DFT results

PbHgS2 [R-3m], at p = 2 GPa; DFT-LDA; lowest zone-center optical phonon frequency (negative if imaginary): 64.16 cm-1